* CH3C(C)C(CH3)CHO + O → CH3C(C)C(CH3)CO + OH reaction with all species adsorbed on Ru(10-15): rev-vdW-DF2 (remark: not checked against measurements) reaction energy (each species adsorbed separately) -0.05 eV
* C2H5(ads) → CH3(ads) + CH2(ads) on Ni(111): RPBE//rev-vdW-DF2 (remark: not checked against measurements) reaction energy (each species adsorbed separately) 0.29 eV
* otherwise H-saturated Si(001)(2×1) containing rebonded SB steps, reaction GeCl2(g) → GeCl2* (addition to dangling bonds; the Ge atom bridges the two sites) at the two atoms of the upper terrace's last dimer (bare Si and bare Si), 4.73 nm² supercell: r2SCAN+rVV10 (remark: not checked against measurements) reaction energy (from the separated reactants to the product) -1.91 eV
* CH2CHO + O → CH2CO + OH reaction with all species adsorbed on Mo(110): optB88-vdW//rev-vdW-DF2 (remark: not checked against measurements) reaction energy (each species adsorbed separately) 0.83 eV
* amorphous SiO2 surface with an OH density of 4.1 nm⁻², reaction [C4H10O2Si]H* + Ru(EtCp)2 → [C4H10O2Si]Ru(EtCp)* + EtCpH (Ru(EtCp)2 = bis(ethylcyclopentadienyl)ruthenium) at a full inhibitor layer of butyltrihydroxysilane (bound by Si(nBu)(OH)3 + H* → SiC4H11O2* + H2O; 2.8 per nm²), less one molecule per cell,, surface cell area 1.45 nm²: optB88-vdW//r2SCAN+rVV10 (remark: not checked against measurements; one patch of a glass that a learned potential made; the separated products may be too high; the slab has a lower form) reaction energy (from the separated reactants to the separated products) 1.48 eV
* amorphous HfO2 surface with an OH density of 6.7 nm⁻², reaction O-H* + Ru(cymene)(chd) → O-Ru(chd)(cymene·H)* (Ru(cymene)(chd) = (1,3-cyclohexadiene)(p-cymene)ruthenium), surface cell area 1.19 nm²: optB88-vdW//r2SCAN+rVV10 (remark: not checked against measurements; one patch of a glass that a learned potential made) reaction energy (from the separated reactants to the adsorbed products) -0.49 eV
* N2H4(ads) → NH2NH(ads) + H(ads) on Rh(111) at a CH2CHCH2 precoverage of 3.0 nm⁻², 1.01 nm² cell: r2SCAN+rVV10//rev-vdW-DF2 (remark: not checked against measurements; the slab's lower magnetic state isn't used) reaction energy (each species adsorbed separately) -0.59 eV
* glassy Zr2Al2O7, reaction Zr-O + H2O → Zr-OH + H-O of one molecule with one Zr-O bond, at a representative 2.38 Å Zr–O bond, with the attacked Zr coordinated by 7 O, and the leaving O by 1 Al and 3 Zr at 87°, 90° and 129° to that bond: r2SCAN on r2SCAN+rVV10 geometries (remark: the same calculation in r2SCAN+rVV10 missed its lab check on reaction energies; a learned potential made the glass; other bonds change too; the search is unsure in glasses with a metal; the molecule splits at another bond first; the attacked bond doesn't fully break) reaction energy (from the free gas and the empty glass, negative if favourable) 1.58 eV
* surface reaction SiIOC(CH3)(CHC(CH3)(O))(ads) → acac(ads) + SiI(ads) on MnP-type RhSi(011) with Si termination (lattice parameters b < a < c), acac: acetylacetonate: r2SCAN+rVV10//rev-vdW-DF2 (remark: not checked against measurements) reaction energy (each species adsorbed separately) 1.04 eV
* amorphous WO3 with an OH density of 4.1 nm⁻², as a model of native W oxide, reaction [C4H12NSi]H* + MoO2Cl2 → [C4H12NSi]MoO2Cl* + HCl at a full inhibitor layer of bis(dimethylamino)dimethylsilane (bound by SiMe2(NMe2)2 + 2 H* → SiC4H13N* + C2H7N; 2.0 per nm²), surface cell area 1.46 nm²: optB88-vdW//r2SCAN+rVV10 (remark: not checked against measurements; a product has no bond to the surface, and might desorb; one patch of a glass that a learned potential made; other bonds change too; the reference layer relaxed to a lower form) reaction energy (from the separated reactants to the adsorbed products) -0.59 eV, reaction energy (from the separated reactants to the separated products) -0.17 eV
* reaction NbH2Cp2* → NbHCp2* + H* on Si-terminated NbSi2(10-12): optB88-vdW//rev-vdW-DF2 (remark: this method puts whole depositions too far uphill) reaction energy (each species adsorbed separately) -0.06 eV
* CNC(CH3)NCHO* → CHNC(CH3)NC* + O* on Ir(111): RPBE//rev-vdW-DF2 (remark: not checked against measurements) reaction energy (each species adsorbed separately) 0.34 eV
* hydrogenated amorphous SiC with 42 atomic percent hydrogen (simulated as Si40C44H60), reaction Si-CH3 + H2O → Si-OH + CH4 of one molecule with one Si-CH3 bond, on average for 3 bonds taken as representative: r2SCAN on r2SCAN+rVV10 geometries (remark: the same calculation in r2SCAN+rVV10 missed its lab check on reaction energies; the glass is a bond-switching model) reaction energy (from the free gas and the empty glass, with the by-product removed to the gas, negative if favourable) -1.40 eV
* SiBrCH3(a) → SiCH3(a) + Br(a) on the Si-terminated (111) face of TiSi2, Strukturbericht C54: rev-vdW-DF2 (remark: not checked against measurements) reaction energy (each species adsorbed separately) 0.00 eV
* TiHCl(a) → TiH(a) + Cl(a) on TiN(100)-N/Ti: rev-vdW-DF2 (remark: this method puts whole depositions too far uphill) reaction energy (each species adsorbed separately) 1.54 eV
* the reaction CH3C* → CH2C* + H* on Al-terminated RuAl(100): rev-vdW-DF2 (remark: not checked against measurements) reaction energy (each species adsorbed separately) 0.16 eV
* otherwise pristine Si(001)-2×1 surface except for one P atom located just underneath the site, reaction BH2* → BH* + H* (decomposition of an adsorbed fragment; the group's H moves to a surface Si atom that is three or more bonds from its site, and its B atom bonds to a surface Si atom that is two bonds from its site) at the two atoms of one dimer (Si-BH2 and Si-H), 2.36 nm² supercell: rev-vdW-DF2//r2SCAN+rVV10 (remark: not checked against measurements; the surface rearranged as it relaxed) reaction energy 0.12 eV, reaction energy (to the product, at the best site found) -0.34 eV
* bare W(110), reaction [C5H4N]* + Hf(NMe2)4 → NMe2* + [C5H4N]Hf(NMe2)3* (Hf(NMe2)4 = tetrakis(dimethylamido)hafnium) at a full inhibitor layer of pyridine (bound by pyridine → C5H4N* + ½ H2; 4.7 per nm²), less one molecule per cell,, 1.48 nm² cell: optB88-vdW//r2SCAN+rVV10 (remark: not checked against measurements) reaction energy (from the separated reactants to the adsorbed products) -0.05 eV
* NCH2CH2N(a) → NCH2CHN(a) + H(a) on NiAl(110)-Al/Ni: r2SCAN+rVV10//rev-vdW-DF2 (remark: not checked against measurements) reaction energy (each species adsorbed separately) 0.26 eV
* surface reaction Al(N(CH3)2)(C2H5)2(ads) → Al(C2H5)2(ads) + N(CH3)2(ads) on the Al termination of Al3Ti(110): rev-vdW-DF2 (remark: this method puts whole depositions too far uphill) reaction energy (each species adsorbed separately) 0.04 eV
* SiBr2Cl(ads) → SiBrCl(ads) + Br(ads) on Si-terminated TaSi2(10-12): RPBE//rev-vdW-DF2 (remark: not checked against measurements) reaction energy (each species adsorbed separately) -0.33 eV
* Cu2O(100) with 5.6 bridging OH per 100 Å² (model for the native oxide on copper), reaction BuSH → SBu* + H* (by S-H scission; BuSH = butanethiol), surface cell area 1.43 nm²: HSE06-D3(BJ)//r2SCAN+rVV10 (remark: not checked against measurements) reaction energy (from the separated reactants to the adsorbed products, with the surface annealed) -1.87 eV
* β-Si3N4(0001) terminated with 6.0 NH2 and 6.0 NH groups per nm², reaction N-H* + N-Hf(NMe2)3* → (N)2Hf(NMe2)2* + HNMe2 (later ligand exchange; following N-H* + Hf(NMe2)4 → N-Hf(NMe2)3* + HNMe2; the grafted Hf is bonded to one NH and one NH2 of the surface), 1.50 nm² supercell: ωB97M-V//r2SCAN+rVV10 (remark: not checked against measurements) reaction energy (to the separated products) 0.77 eV, reaction energy (to the separated products, at the best site found) 0.41 eV, reaction energy (to the adsorbed products, before desorption) -0.10 eV, desorption energy of the gaseous product 0.86 eV
* otherwise H-saturated Ge(001)-2×1 with in-plane strain ε∥ = −1.5%, reaction Cl* + H* → HCl(g) (recombinative desorption) with one atom from each of two neighbouring top atoms that aren't dimerised (GeH-Cl and GeH-H), 2.48 nm² supercell: HSE06-D3(BJ)//r2SCAN+rVV10 with a ωB97M-V cluster correction (remark: not checked against measurements) reaction energy (to the separated products) 0.58 eV, reaction energy (to the adsorbed products, before desorption) 0.42 eV, desorption energy of the gaseous product 0.15 eV